DFT results

Within r2SCAN meta-GGA, TiRhLaO$_6$ (No. 5) is found to have an electron density-of-states effective mass of 9.3 m0, a conduction-band effective DOS at 300 K of 7.2e+20 per cm³, a separation between the lowest conduction band and the next one of the same spin of 0.00 eV, a separation between the spin-up and spin-down conduction band minima of 1.92 eV, a m$_h$* of 6.4 m0 and a DOS effective mass m*$_{DOS}$ (holes) of 7.0 m0. Within r2SCAN+rVV10, Cs2TcBr6 (Fm-3m) is found to have an electron density-of-states effective mass of 3.0 m0, a conduction-band effective DOS at 300 K of 1.3e+20 per cm³, a separation between the lowest conduction band and the next one of the same spin of 0.09 eV, a m$_h$* of 2.8 m0, a DOS effective mass m*$_{DOS}$ (holes) of 5.0 m0 and a valence-band effective DOS at 300 K of 2.8e+20 per cm³. MnTe$_6$O$_{13}$ (No. 148) was studied in r2SCAN+U, where its electron density-of-states effective mass equals 4.3 m0, its conduction-band effective DOS at 300 K equals 2.3e+20 per cm³, its separation between the lowest conduction band and the next one of the same spin equals 0.08 eV, its m$_h$* equals 37 m0, its DOS effective mass m*$_{DOS}$ (holes) equals 16 m0 and its valence-band effective DOS at 300 K equals 1.7e+21 per cm³. Within r2SCAN+rVV10, NaK$_2$OI (No. 123) is found to have an electron density-of-states effective mass of 0.37 m0, a conduction-band effective DOS at 300 K of 5.6e+18 per cm³, an energy distance from the lowest conduction band to the next of 1.43 eV, a m$_h$* of 2.4 m0, a DOS effective mass m*$_{DOS}$ (holes) of 7.7 m0 and a valence-band effective DOS at 300 K of 5.4e+20 per cm³. Within r2SCAN meta-GGA, Sr3MgSi2O8 (P-3m1) is found to have an electron density-of-states effective mass of 0.43 m0, a conduction-band effective DOS at 300 K of 7e+18 per cm³, an energy distance from the lowest conduction band to the next of 0.85 eV, a m$_h$* of 4.0 m0, a DOS effective mass m*$_{DOS}$ (holes) of 12 m0 and a valence-band effective DOS at 300 K of 1.1e+21 per cm³. Within r2SCAN meta-GGA, AlScMnS$_4$ (No. 74) is found to have an electron density-of-states effective mass of 0.54 m0, a conduction-band effective DOS at 300 K of 9.8e+18 per cm³, a separation between the lowest conduction band and the next one of the same spin of 0.40 eV, a m$_h$* of 0.88 m0, a DOS effective mass m*$_{DOS}$ (holes) of 1.4 m0 and a valence-band effective DOS at 300 K of 4.4e+19 per cm³. Within r2SCAN+rVV10, Cs2YP2S7 (C2) is found to have an electron density-of-states effective mass of 2.1 m0, a conduction-band effective DOS at 300 K of 7.8e+19 per cm³, an energy distance from the lowest conduction band to the next of 0.08 eV, a m$_h$* of 1.4 m0, a DOS effective mass m*$_{DOS}$ (holes) of 2.3 m0 and a valence-band effective DOS at 300 K of 8.6e+19 per cm³. NaMoF6 (C2/m) was studied in r2SCAN+U, where its electron density-of-states effective mass equals 14 m0, its conduction-band effective DOS at 300 K equals 1.4e+21 per cm³, its separation between the lowest conduction band and the next one of the same spin equals 0.00 eV, its separation between the spin-up and spin-down conduction band minima equals 0.54 eV, its DOS effective mass m*$_{DOS}$ (holes) equals 20 m0 and its valence-band effective DOS at 300 K equals 2.3e+21 per cm³. C20H22Br2N2O2 (P-1) was studied in r2SCAN+rVV10, where its electron density-of-states effective mass equals 4.0 m0, its conduction-band effective DOS at 300 K equals 2e+20 per cm³, its energy distance from the lowest conduction band to the next equals 0.45 eV, its m$_h$* equals 10 m0, its DOS effective mass m*$_{DOS}$ (holes) equals 10 m0 and its valence-band effective DOS at 300 K equals 8.3e+20 per cm³. Within r2SCAN+U+rVV10, Fe$_2$BeBr$_8$ (No. 1) is found to have an electron density-of-states effective mass of 14 m0, a conduction-band effective DOS at 300 K of 1.3e+21 per cm³, a separation between the lowest conduction band and the next one of the same spin of 0.04 eV, a m$_h$* of 5.5 m0, a DOS effective mass m*$_{DOS}$ (holes) of 4.4 m0 and a valence-band effective DOS at 300 K of 2.3e+20 per cm³. Within r2SCAN meta-GGA, BaRuB$_2$O$_6$ (No. 148) is found to have an electron density-of-states effective mass of 7.5 m0, a conduction-band effective DOS at 300 K of 5.1e+20 per cm³, a separation between the lowest conduction band and the next one of the same spin of 0.00 eV, a m$_h$* of 2.8 m0, a DOS effective mass m*$_{DOS}$ (holes) of 5.7 m0 and a valence-band effective DOS at 300 K of 3.4e+20 per cm³. Within r2SCAN meta-GGA, Ag3SiF7 (Cm) is found to have an electron density-of-states effective mass of 0.61 m0, a conduction-band effective DOS at 300 K of 1.2e+19 per cm³, an energy distance from the lowest conduction band to the next of 4.21 eV, a m$_h$* of 6.9 m0, a DOS effective mass m*$_{DOS}$ (holes) of 7.8 m0 and a valence-band effective DOS at 300 K of 5.5e+20 per cm³. CsTl$_3$Se$_2$O$_6$ (No. 147) was studied in r2SCAN meta-GGA, where its electron density-of-states effective mass equals 4.1 m0, its conduction-band effective DOS at 300 K equals 2.1e+20 per cm³, its energy distance from the lowest conduction band to the next equals 0.10 eV, its m$_h$* equals 0.88 m0, its DOS effective mass m*$_{DOS}$ (holes) equals 0.92 m0 and its valence-band effective DOS at 300 K equals 2.2e+19 per cm³. PaPr$_2$Rb$_2$Se$_6$ (No. 12) was studied in r2SCAN+rVV10, where its electron density-of-states effective mass equals 1.2 m0, its conduction-band effective DOS at 300 K equals 3.5e+19 per cm³, its separation between the lowest conduction band and the next one of the same spin equals 0.01 eV, its separation between the spin-up and spin-down conduction band minima equals 0.08 eV, its DOS effective mass m*$_{DOS}$ (holes) equals 11 m0 and its valence-band effective DOS at 300 K equals 9.6e+20 per cm³. Y$_2$PrNa$_3$Te$_6$ (No. 12) was studied in r2SCAN+rVV10, where its electron density-of-states effective mass equals 1.3 m0, its conduction-band effective DOS at 300 K equals 3.5e+19 per cm³, its energy distance from the lowest conduction band to the next equals 0.25 eV, its m$_h$* equals 0.57 m0, its DOS effective mass m*$_{DOS}$ (holes) equals 1.1 m0 and its valence-band effective DOS at 300 K equals 2.8e+19 per cm³. monoclinic Ca4AsBr5 (C2/m, #12) was studied in r2SCAN+rVV10, where its electron density-of-states effective mass equals 0.84 m0, its conduction-band effective DOS at 300 K equals 1.9e+19 per cm³, its energy distance from the lowest conduction band to the next equals 0.75 eV, its m$_h$* equals 0.95 m0, its DOS effective mass m*$_{DOS}$ (holes) equals 2.2 m0 and its valence-band effective DOS at 300 K equals 8e+19 per cm³. CsNdSe$_2$O$_6$ (No. 15) was studied in r2SCAN meta-GGA, where its electron density-of-states effective mass equals 5.1 m0, its conduction-band effective DOS at 300 K equals 2.9e+20 per cm³, its energy distance from the lowest conduction band to the next equals 0.10 eV, its m$_h$* equals 3.8 m0, its DOS effective mass m*$_{DOS}$ (holes) equals 5.2 m0 and its valence-band effective DOS at 300 K equals 2.9e+20 per cm³. Sm$_2$LaRb$_3$S$_6$ (No. 12) was studied in r2SCAN+rVV10, where its electron density-of-states effective mass equals 1.4 m0, its conduction-band effective DOS at 300 K equals 4e+19 per cm³, its energy distance from the lowest conduction band to the next equals 0.34 eV, its m$_h$* equals 1.1 m0, its DOS effective mass m*$_{DOS}$ (holes) equals 2.0 m0 and its valence-band effective DOS at 300 K equals 7.3e+19 per cm³. Within r2SCAN+U+rVV10, Co(H$_2$PO$_4$)$_2$·2H$_2$O (No. 14) is found to have an electron density-of-states effective mass of 32 m0, a conduction-band effective DOS at 300 K of 4.6e+21 per cm³, a separation between the lowest conduction band and the next one of the same spin of 0.93 eV, a m$_h$* of 20 m0, a m$_h$* (∥ layers) of 18 m0 and a DOS effective mass m*$_{DOS}$ (holes) of 14 m0. SrSnOTe (Pbcm) was studied in r2SCAN+rVV10, where its electron density-of-states effective mass equals 0.59 m0, its conduction-band effective DOS at 300 K equals 1.1e+19 per cm³, its energy distance from the lowest conduction band to the next equals 0.67 eV, its m$_h$* equals 2.2 m0, its DOS effective mass m*$_{DOS}$ (holes) equals 3.5 m0 and its valence-band effective DOS at 300 K equals 1.6e+20 per cm³. Within r2SCAN+rVV10, SrBaOSe (No. 29) is found to have an electron density-of-states effective mass of 0.39 m0, a conduction-band effective DOS at 300 K of 6.1e+18 per cm³, an energy distance from the lowest conduction band to the next of 0.12 eV, a m$_h$* of 0.83 m0, a DOS effective mass m*$_{DOS}$ (holes) of 2.1 m0 and a valence-band effective DOS at 300 K of 7.9e+19 per cm³. Within r2SCAN+rVV10, CeSr$_2$NaS$_4$ (No. 10) is found to have an electron density-of-states effective mass of 0.78 m0, a conduction-band effective DOS at 300 K of 1.7e+19 per cm³, a separation between the lowest conduction band and the next one of the same spin of 0.48 eV, a DOS effective mass m*$_{DOS}$ (holes) of 30 m0, a valence-band effective DOS at 300 K of 4.1e+21 per cm³ and an energy separation to the next valence band of the same spin of 1.56 eV. Within r2SCAN meta-GGA, SrB$_2$S$_4$ (No. 14) is found to have an electron density-of-states effective mass of 1.9 m0, a conduction-band effective DOS at 300 K of 6.3e+19 per cm³, an energy distance from the lowest conduction band to the next of 0.00 eV, a m$_h$* of 1.7 m0, a DOS effective mass m*$_{DOS}$ (holes) of 2.4 m0 and a valence-band effective DOS at 300 K of 9.5e+19 per cm³. Within r2SCAN meta-GGA, HgLaRb$_2$F$_8$ (No. 2) is found to have an electron density-of-states effective mass of 12 m0, a conduction-band effective DOS at 300 K of 1e+21 per cm³, a separation between the lowest conduction band and the next one of the same spin of 3.86 eV, a separation between the spin-up and spin-down conduction band minima of 3.68 eV, a m$_h$* of 38 m0 and a DOS effective mass m*$_{DOS}$ (holes) of 11 m0.